Simulation summary

SiO2/Si(001) under 1.5% biaxial compressive strain, O dangling bond (backed by one Si) (charge -1; 5.4 Å into the amorphous SiO2 from the interface; nearest its centre are O at 0.0 Å, Si at 1.5 Å and O at 2.7 Å) in a stack by PBEsol on HSE06 geometries (remark: atoms' shifts narrowly missed their lab check; one small model of the interface) -> initial-state contribution to the defect-induced O 1s binding-energy shift of an atom 3.8 Å from the defect's center -0.67 eV, initial-state O 1s BE shift due to the defect for the atom with the lower of 2 distinct values 4.0 Å from its center -0.74 eV, initial-state ΔBE(O 1s) due to the defect (single atom, higher ΔBE of 2 site types 4.0 Å from defect center) -0.54 eV
clean tantalum (110) surface, reaction F* + BF2* → BF3 (ligand's removal by a reducing agent's fragment; following BF3 → BF2* + F*; the grafted B is bonded to three Ta of the surface), periodic surface cell, 1.23 nm² by rev-vdW-DF2//r2SCAN+rVV10 (remark: not checked against measurements) -> Ea 0.65 eV, Eb,rev referenced to the adsorbed products 0.07 eV
V_Al near the Al0.5Ga0.5N/GaN(0001) interface, with the Al0.5Ga0.5N pseudomorphic, interface 1 (Ga-polar (0001) GaN vs Al0.5Ga0.5N), 1.6 Å into Al0.5Ga0.5N, 4 N nearest neighbours by HSE06 (remark: one site in one model; the defect moves or rebonds away from this site) -> net magnetic moment (spin only) in charge state +4 1 μ_B, closest N–N distance across the vacancy at charge +4 1.26 Å, highest Hirshfeld atomic spin density, on N, q = +4 0.75 μ_B
bare 4H-SiC(11-20), C atom (in CH3; bonded to 3 H, and to C of the surface) of reacted InMe3 (split into CH3In (on C and Si), CH3 (on Si) and CH3 (on C)), coverage 0.93 per nm² by HSE06 ΔSCF on r2SCAN+rVV10 geometries (remark: its lab check passed, but had no case like this; other products may be lower) -> C 1s binding energy (referenced to the vacuum level of the adsorbate-free surface, calibrated to one measured line) 289.95 eV, carbon 1s core-electron binding energy shift (ΔCEBE) from the same level in the substrate 2.06 eV
aqueous reaction HOOCCOOH + Ti(OH)3(OTi(OH)3) → Ti(OH)3(OC(O)(C(O)(OH))) + Ti(OH)4, undissociated species, c = 1 mol/L, pure H2O as implicit solvent only by ωB97M-V/C-PCM//B3LYP-D4 (remark: checked against only a few measurements) -> free-energy change ΔG from reactants to products at 25 °C 9.7 kJ/mol
TiSi2 (Cmcm), C49 structure, axes a < c < b, in tension along [010], other stresses relaxed by r2SCAN -> transverse strain perpendicular to the loading direction and to [100] at 1% tensile strain -0.1 %, transverse strain perpendicular to the loading direction and to [100] at 2.5% tensile strain -0.3 %, transverse strain perpendicular to the loading direction and to [100] at 5% tensile strain -0.6 %, transverse strain perpendicular to the loading direction and to [100] at 7.5% tensile strain -0.8 %, transverse strain perpendicular to the loading direction and to [100] at 10% tensile strain -1.1 %, transverse strain perpendicular to the loading direction and to [100] at 12.5% tensile strain -1.4 %
baddeleyite-type HfO2, copper–tin defect pair (Cu_i–Sn_Hf), charge +2, spin 1/2, about C1 symmetry, nucleus: Hf with 7 O at 2.05 to 2.21 Å, 2.96 Å from the atom with the most spin by r2SCAN on HSE06 geometries -> atomic spin population (Voronoi partitioning) -0.003 electrons
amorphous In-Ga-Zn oxide (In:Ga:Zn = 1:2:1), O atom (bonded to 2 In and 2 Ga; 3.37 Å from the defect) at interstitial H (charge +1; as a hydroxyl; nearest metals Zn at 2.2 Å, Zn at 2.6 Å, Ga at 2.7 Å, Ga at 2.8 Å and In at 2.9 Å) by r2SCAN (remark: such values missed their lab check; a learned potential made the glass) -> nuclear quadrupole coupling constant C_Q of ¹⁷O -2.68 MHz, EFG tensor asymmetry 0.52
aqueous In(OH)2(H2O)-AsH2 + HCl reaction (In–As cleavage, InAs cluster model), route starting with metal binding of the new group, in 1 M pre-associated etchant with 3 extra explicit solvent waters by LC-ωPBE-D3(BJ)/SMD//B3LYP-D4 (remark: this method missed its lab check; includes the metal's uptake of water; the metal may hold too few waters) -> Gibbs energy at 25 °C of transition state 1 (In–Cl formation with In–O scission) with respect to the infinitely separated reactants -31.4 kJ/mol, free energy of the product complex with respect to the isolated reactants at 25 °C -29.2 kJ/mol
α-cristobalite SiO2(101) with 4.9 single silanols per nm², band of the Si-O stretch of OH bonded to Si (one mode per cell) at the reacting site after the step O-SiMe3* + InMe3 → O-InMe2* + SiMe4 (earlier: SiMe3(NMe2) binds at O-H and loses NMe2 as HNMe2), 1.6 nm² cell by rev-vdW-DF2 (remark: not checked against measurements; the product may have lower forms) -> IR intensity per cell from the dynamic dipole normal to the surface 34 km/mol
SiO2 on (1-100)-oriented GaN, Ga atom (bonded to 3 N at 1.85 to 1.89 Å; 4.6 Å from the defect's centre; 1.2 Å into the GaN from the interface) at an N vacancy with added 2 H (charge +3; 0.3 Å into the amorphous SiO2 from the interface) in a stack by HSE06 ΔSCF (remark: atoms' shifts narrowly missed their lab check; one small model of the interface; atoms move off their sites; the passivant doesn't stay bonded at the defect; a lower structure may be missing) -> defect-induced shift in the Ga 2p binding energy of the same atom 2.19 eV
ordered Hf0.5Zr0.5O2 (#7), lanthanum–aluminum defect pair (La_Hf–Al_Hf), polar orthorhombic phase, Hf and Zr in alternate (001) planes, charge -1, spin 1/2, about C1 symmetry, nucleus: O with 1 Al at 2.00 Å, 1 Hf at 2.08 Å, 1 O at 2.20 Å and 1 Zr at 2.22 Å, 2.2 Å from the atom with the most spin by DD-PBE0 on HSE06 geometries (remark: this charge is never the stable one) -> a_iso(¹⁷O) -65.4 MHz, ¹⁷O dipolar hyperfine coupling T (A∥ = a_iso + 2T) -58.4 MHz, ¹⁷O NQCC -4.83 MHz, atomic spin population (Voronoi partitioning) 0.358 electrons
orthorhombic zirconium silicide ZrSi2 (#63), interstitial tantalum diffusion, lattice parameters ordered b > a > c by r2SCAN -> net atomic charge of Ta from Bader analysis, lowest-energy state 0.16 e, Ta magnetic moment in the lowest-energy configuration 0 μ_B, ground-state relaxation volume 29.4 Å^3, shortest Ta-Si distance in the lowest-energy state 2.38 Å, shortest Ta-Zr distance in the lowest-energy state 2.87 Å
rhombohedral ordered PbZr0.5Ti0.5O3 (#160), substitutional silver on the titanium site by r2SCAN (remark: this charge state isn't settled) -> minimum Ag–O interatomic distance in charge state -1 2.12 Å, Ag off-site displacement, q = -1 0.09 Å
magnesium oxide MgO, substitutional sulfur on the oxygen site, charge +3, spin 1/2, about C1 symmetry, nucleus: O with 1 S at 1.69 Å and 4 Mg at 2.08 to 2.30 Å, 1.69 Å from the atom with the most spin by HSE06 (remark: this charge is never the stable one) -> a_iso(¹⁷O) 1.06 MHz, ¹⁷O dipolar hyperfine coupling T (A∥ = a_iso + 2T) -5.41 MHz, ¹⁷O NQCC -13.6 MHz, asymmetry parameter of the electric-field-gradient (EFG) tensor 0.10, atomic spin population (Voronoi partitioning) 0.015 electrons, atomic p spin population ρp (PAW sphere) 0.009 electrons
amorphous 4:2:3 indium-gallium-zinc oxide, O atom (bonded to 2 In, 1 Ga and 1 Zn; 3.16 Å from the defect) at an O vacancy (charge +2; the missing O was bonded to 2 In, 1 Ga and 1 Zn; nearest metals In at 2.1 Å, Zn at 2.3 Å, Ga at 2.5 Å, In at 2.7 Å and In at 3.4 Å) by r2SCAN (remark: not checked against measurements; a learned potential made the glass; without the cell's charged background, about 0.2 eV higher per unit of positive charge; with the core hole its sign may differ) -> initial-state oxygen 1s core-electron binding energy minus its mean value in the film without defects 0.53 eV, initial-state chemical shift of the O 1s XPS binding energy from the same atom's defect-free value 0.28 eV